First-principles data

When F on O's site in amorphous In-Zn oxide (In:Zn = 1:3) (mean over sites) is calculated with r2SCAN (remark: a learned potential made the glass; not checked against measurements; a lower hop is often missed; one hop doesn't show how mobile it is), the lowest single-hop barrier (charge +1, F moves to another place) is 1.55 eV. When an O vacancy capturing one H in amorphous Ga-Sn-O (Ga:Sn = 1:1) (site average) is calculated with r2SCAN (remark: a learned potential made the glass; not checked against measurements), the lowest single-hop barrier (charge +1, from H on metal to a hydroxyl) is 1.13 eV. We ran HISS on the F_O defect in a-Ga-Zn-O (Ga/Zn = 1/1) (site average) (remark: a learned potential made the glass; not checked against measurements; a lower hop is often missed; one hop doesn't show how mobile it is) and found that its lowest single-hop barrier (charge +1, F moves to another place) is 1.71 eV. We ran r2SCAN on interstitial O in a non-crystalline In-Ga-Zn mixed oxide (In:Ga:Zn = 1:4:1 by moles of metal) (site average) (remark: a learned potential made the glass; not checked against measurements; it may sooner change its charge at most sites; a lower hop is often missed) and found that its lowest single-hop barrier (charge 0, the O-O bond passes to another pair of O) is 1.04 eV. When H_O (one H on an O site) in amorphous SnO2 (site average) is calculated with r2SCAN (remark: a learned potential made the glass; not checked against measurements; in r2SCAN it would probably ionise first at some sites), the lowest single-hop barrier (charge +1, from H on metal to a hydroxyl) is 0.86 eV and the lowest single-hop barrier (charge +1, H moves among the metals) is 1.54 eV. We ran r2SCAN on amorphous Ga-Zn-O (Ga:Zn = 1:2) containing one interstitial N2 molecule (mean over near-void sites) (remark: a learned potential made the glass; not checked against measurements; a lower hop is often missed; one hop doesn't show how mobile it is) and found that its lowest single-hop barrier (charge 0, N2 moves to another place) is 1.51 eV. We ran r2SCAN on interstitial Cl in a non-crystalline In-Ga-Zn mixed oxide (In:Ga:Zn = 2:1:2 by moles of metal) (site average) (remark: a learned potential made the glass; not checked against measurements; a lower hop is often missed; one hop doesn't show how mobile it is) and found that its lowest single-hop barrier (charge -1, Cl moves to another place) is 1.32 eV. We ran HSE06 on an O vacancy capturing one H in amorphous In-Si-O (In:Si = 14:1) (site average) (remark: a learned potential made the glass; not checked against measurements; in r2SCAN it would probably ionise first at some sites) and found that its lowest single-hop barrier (charge +1, from H on metal to a hydroxyl) is 1.06 eV and its lowest single-hop barrier (charge +1, H moves among the metals) is 1.48 eV.